Calculated properties

Crystal, Symmetry, System, Functional, Remark, Result
MgCu2SiTe4, Amm2, -, SevenNet-l3i5 (machine-learned potential), -, shear modulus (Hill average) 15.35 GPa; Young's modulus (Hill average) 40.93 GPa; Poisson's ratio (Hill average) 0.333; longitudinal speed of sound in a polycrystal 3.524 km/s; transverse speed of sound in a polycrystal 1.762 km/s; elastic Debye temperature 191.6 K
Nb8Ta, "I4/mmm, no. 139", -, PBEsol, -, calculated band gap 0.0 eV
BiLa4Mg4O2Sb3, "Amm2, no. 38", -, r2SCAN, -, lattice constant a 6.387 Å; lattice constant b 6.387 Å; lattice constant c 16.28 Å; density 6.295 g/cm³; mean distance to the nearest neighbour 2.610 Å
LuNi2TaO6, R3, -, TASK, -, calculated smallest direct gap 2.234 eV
HgPb2Se4Sn, "P2/m, no. 10", -, LDA, doubtful: it includes the strain energy of another functional's geometry, formation energy -0.4 eV per atom
C4H4O2, "P2_1, no. 4", "+3% biaxial strain in the (001) plane, other dimensions held", r²SCAN+D3(BJ), -, "energy relative to the unstrained cell 1.226 meV/atom; mean in-plane stress, positive in tension 0.604 GPa"
Au4Ni, "I4/mmm, no. 139", -, EAM (force field), without LO-TO splitting, highest zone-center phonon 193 cm⁻¹
CSe2, R-3c, -, rev-vdW-DF2, -, volume 29 Å³ per atom
AsHf4Rh4Sb3, "P-43m, no. 215", -, SevenNet-l3i5 (machine-learned potential), without LO-TO splitting, highest zone-center phonon 209 cm⁻¹
CrCuPt2, "P4/mmm, no. 123", -, BEEF-vdW, -, calculated band gap 0.0 eV
Hf5Pd, Cmmm, -0.5% uniaxial strain along [100], r2SCAN, -, longest distance from Pd to its first shell of neighbours 2.957 Å; mean transverse strain 0.153 %
AgKRbSb, "P-6m2, no. 187", -, B1WC, -, calculated band gap 0.4 eV